DFT results

Compound & Symmetry & Case & Functional & Remark & Zr-91 spin-dipolar hyperfine constant A$_{dip}$ (A∥ = A$_{iso}$ + 2A_dip) [MHz] \\
\hline
monoclinic ZrO2 & P21/c & C on O's site next to F on O's site, charge 0, spin 1/2, on the O site with 4 Zr at a mean 2.21 Å and the O site with 3 Zr at a mean 2.09 Å, about C1 symmetry, nucleus: Zr with 6 O at 2.08 to 2.26 Å and 1 C at 2.27 Å, 2.27 Å from the atom with the most spin & HSE & this charge is never the stable one; the isotropic part lacks core polarization & -7.75 \\
Hf1 O4 Zr1 & Pc & strontium-for-hafnium substitution, polar orthorhombic phase, Hf and Zr in alternate (001) planes, charge -1, spin 1/2, about C1 symmetry, nucleus: Zr with 7 O at 2.01 to 2.35 Å, 2.1 Å from the atom with the most spin & r2SCAN on HSE06 geometries & this charge is never the stable one; the isotropic part lacks core polarization; in a test radical the isotropic part was over 25% off the all-electron value & 0.77 \\